Computed values

Task: estimate the GGA-PBEsol result for monoclinic HfRb2Cl2I4 (space group #12) (remark: doubtful).
Answer: average electron effective mass 1.25 mₑ